Computed values

Formula; Space group; Functional; ΔH_f [eV per atom]
Ni2VBO6; Pnma; r²SCAN+U; -2.02
Ba2Pt6GaAl; R-3m; r²SCAN; -0.83